Calculated properties

formula; symmetry; system; method; remark; formation energy from the elements [eV per atom]
rhombohedral BaAl₂SnO₆; R32; -; MACE-MPA-0 (machine-learned potential); -; -2.43
VTa2N3; P-6m2; -; LDA; -; -1.54
InGaAlP3; P3m1; -; GGA-PBE; doubtful: it includes the strain energy of another functional's geometry; -0.40
monoclinic Cd₂HfSnO₆; C2/m; -; r²SCAN; -; -2.19
Bi2O2Te; R3m; -; MACE-MPA-0 (machine-learned potential); doubtful: it includes the strain energy of another functional's geometry; -0.77
KFe₄Sb₁₂ skutterudite; -; -; GGA-PBE; -; -0.09
Mn2PbP2; P63/mmc; -; rev-vdW-DF2; -; 0.08
cubic Na₂RbBiI₆; Fm-3m; -; SevenNet-0 (machine-learned potential); -; -0.89
Al2NP; R3m; -; GGA-PBE; -; -0.67
trigonal Rb₃FeV₂O₈; P-3m1; -; PBE+U; -; -2.25
orthorhombic ordered PbGe₀.₅Si₀.₅; C222; -; LDA; doubtful: it includes the strain energy of another functional's geometry; 0.37
SrCa; P4/mmm; -; GGA-PBEsol; -; 0.02
monoclinic ordered AlP₀.₅As₀.₅; Cm; -; GGA-PBEsol; -; -0.50
orthorhombic BiSbO₂S₂; Cmmm; -; MACE-MPA-0 (machine-learned potential); -; -0.59
W3SnC; Pm-3m; -; RPBE; doubtful: it includes the strain energy of another functional's geometry; 0.41
orthorhombic Co₂PtNi; Cmmm; -; GGA-PBEsol; -; -0.02
hexagonal ordered W₀.₅Mo₀.₅S₂; P-6m2; -; LDA; -; -1.08
monoclinic LiCr₃O₂F₆; P2₁/c; -; PBE+U; -; -2.88
LiSnH3; P4mm; -; MACE-MPA-0 (machine-learned potential); -; 0.18
orthorhombic YSc₂N₃; Immm; -; PET-MAD-S 1.6+D3(BJ) (machine-learned potential); -; -2.17
Cd4HgS5; P3m1; -; PET-MAD-S 1.6 (machine-learned potential); -; -0.71
hexagonal TaWCo₆; P-6m2; ferromagnetic order; GGA-PBEsol; doubtful; -0.21
monoclinic ordered HfSe₁.₇₅Te₀.₂₅; Cm; -; GGA-PBEsol; -; -1.26
trigonal Cs₂PtGe₂; P-3m1; -; PET-OMAD-S (machine-learned potential); -; -0.04